| Compound | Symmetry | Functional | Remark | Formation energy [eV per atom] |
|---|---|---|---|---|
| V2Ru3 | #139 | r2SCAN+SOC | doubtful: it includes the strain energy of another functional's geometry | -0.24 |
| HfWTiN3 | P-3m1 | r2SCAN+D3(BJ) | - | -1.28 |
| Y4Au3Cd | #123 | r2SCAN+SOC | - | -0.83 |
| LiInSeTe | #160 | r2SCAN+D3(BJ) | doubtful: it includes the strain energy of another functional's geometry | -0.86 |
| Cu2In2B | Immm | PBEsol | - | 0.34 |
| MgZn4SeTe4 | #44 | r2SCAN+D3(BJ) | doubtful: it includes the strain energy of another functional's geometry | -0.69 |
| Mg2RuPtCu4 | #139 | HSE06 | - | -0.19 |
| Zr2CoAl8 | #123 | MACE-MPA-0 (machine-learned potential) | - | -0.50 |
| CuSc3P2Te2 | #115 | PET-OMat-S+D3(BJ) (machine-learned potential) | doubtful: it relaxed to a cell whose proportions differ from the given one's by over 8% | -0.77 |
| Ba4N3F | #221 | LDA | - | -1.09 |
| ZnHgTe2 | #156 | LDA | doubtful: it includes the strain energy of another functional's geometry | -0.20 |
| HgAl2SeTe3 | P1 | r2SCAN+rVV10 | doubtful: it includes the strain energy of another functional's geometry | -0.53 |
| RbNa2TaSe4 | I-42m | optB88-vdW | - | -1.09 |
| BaSrLa2Au4Sn4 | #12 | SevenNet-l3i5 (machine-learned potential) | - | -0.82 |
| GeSe2O6 | #14 | optPBE-vdW | - | -1.15 |
| LuGaAl2O6 | #160 | LDA | - | -3.13 |
| GeP2 | #205 | SCAN+rVV10 | doubtful: it includes the strain energy of another functional's geometry | 0.08 |
| Au2ZnGeS4 | #82 | PET-MAD-S 1.6 (machine-learned potential) | - | -0.32 |
| Pb4SnS4Se | R-3m | r²SCAN | - | -0.63 |
| Au2PdSn | I-4m2 | PBEsol | - | -0.22 |
| Sr2K2NiO2Te2 | #139 | HSE06 | not the ground state | -1.47 |
| In3AlP3As | #25 | PET-OMat-S (machine-learned potential) | - | -0.30 |
| In2Al3P3As2 | #160 | r²SCAN | - | -0.54 |
| MgSc3Ru2 | #123 | PET-OMat-S (machine-learned potential) | - | -0.46 |